Calculated properties

hybrid DFT (HSE06) predicts that P on Hf's site in monoclinic HfO2 [P21/c] (charge +1, P relaxed off the site) has a P–O distance (5th nearest O among the neighbors of P and of its original site) of 2.92 Å, a P–O bond-stretching force constant (5th closest O atom among the neighbours of P and of its original site) of -1.7 eV/Å², a P–O distance (6th nearest O among the neighbors of P and of its original site) of 2.98 Å, a P–O bond-stretching force constant (6th closest O atom among the neighbours of P and of its original site) of -1.9 eV/Å², a P–O distance (7th nearest O among the neighbors of P and of its original site) of 2.99 Å and a P–O bond-stretching force constant (7th closest O atom among the neighbours of P and of its original site) of -1.4 eV/Å².
DFT (PBEsol) predicts that P replacing Al (P_Al) in alpha-Al2O3 [R-3c, rhombohedral] (charge state -2, P relaxed off-center) has a length of each of the 3 shortest P–O contacts, counting neighbors of P and of its unrelaxed position of 1.93 Å, a P–O bond-stretching force constant k (3 closest O among the neighbours of P and of its original site) of 2.9 eV/Å², a length of the 4th to 6th shortest P···O contacts among O atoms neighboring P or its site before relaxation of 2.79 Å and a radial force constant for the 4th to 6th shortest P–O contacts (counting O atoms neighbouring P or its unrelaxed site) of 1.2 eV/Å².